MnSnF4 [I41md, tetragonal] / r2SCAN+U / minimum Mn–F interatomic distance: 2.11 Å / minimum Sn–F interatomic distance: 2.27 Å
Ba4PdTi2O10 [Cmce, orthorhombic] / r²SCAN / minimum Ti–O interatomic distance: 1.79 Å / minimum Pd–O interatomic distance: 2.01 Å / minimum Ba–O interatomic distance: 2.68 Å
La6Pd13Cd4 [Im-3m] / r²SCAN / minimum Pd–Cd interatomic distance: 2.78 Å / minimum La–Pd interatomic distance: 2.95 Å
CaMg2FeH8 [P-3m1, trigonal] / r²SCAN / minimum Fe–H interatomic distance: 1.55 Å / minimum Mg–H interatomic distance: 1.88 Å / minimum Ca–H interatomic distance: 2.48 Å
Cu2OF2 [Ibam, orthorhombic] / r2SCAN+U / minimum Cu–O interatomic distance: 1.91 Å / minimum Cu–F interatomic distance: 1.95 Å
K2Mn3(SO4)3(OH)2·2H2O [Cmc21, orthorhombic] / r2SCAN+U / minimum H–O interatomic distance: 0.97 Å / minimum S–O interatomic distance: 1.47 Å / minimum Mn–O interatomic distance: 2.12 Å / minimum K–O interatomic distance: 2.85 Å
Ba4Sn2O [P21/m, monoclinic] / r²SCAN / minimum Ba–O interatomic distance: 2.47 Å / Sn–Sn nearest-neighbor distance: 3.06 Å
CsInGa2Cl8 [P-3, trigonal] / r2SCAN+rVV10 / minimum Ga–Cl interatomic distance: 2.18 Å / minimum In–Cl interatomic distance: 3.15 Å / minimum Cs–Cl interatomic distance: 3.73 Å
RbCa2PuCl8 [P2/m, monoclinic] / r2SCAN+U / minimum Ca–Cl interatomic distance: 2.71 Å / minimum Pu–Cl interatomic distance: 2.71 Å / minimum Rb–Cl interatomic distance: 3.11 Å
AgMnH2Cl8 [C2/m, monoclinic] / r2SCAN+U+rVV10 / minimum H–Cl interatomic distance: 1.32 Å / minimum Mn–Cl interatomic distance: 2.27 Å / minimum Ag–Cl interatomic distance: 2.48 Å
Li13Si4 [Pbam, orthorhombic] / r²SCAN / Si–Si nearest-neighbor distance: 2.37 Å / minimum Li–Si interatomic distance: 2.50 Å / Li–Li nearest-neighbor distance: 2.52 Å
CuIn3 [P21/m, monoclinic] / r²SCAN / minimum Cu–In interatomic distance: 2.74 Å
SrPdAl11 [C2/m, monoclinic] / r²SCAN / Al–Al nearest-neighbor distance: 2.61 Å / minimum Pd–Al interatomic distance: 2.61 Å / minimum Sr–Al interatomic distance: 3.35 Å
NaNiTc2O8 [C2/m, monoclinic] / r2SCAN+U / minimum Tc–O interatomic distance: 1.70 Å / minimum Ni–O interatomic distance: 2.01 Å / minimum Na–O interatomic distance: 2.36 Å
PaCoP [P-3m1, trigonal] / r²SCAN / minimum Co–P interatomic distance: 2.24 Å / minimum Pa–Co interatomic distance: 2.84 Å / minimum Pa–P interatomic distance: 2.88 Å
Na3ZrF8 [Cmcm, orthorhombic] / r²SCAN / F–F nearest-neighbor distance: 1.99 Å / minimum Zr–F interatomic distance: 2.00 Å / minimum Na–F interatomic distance: 2.20 Å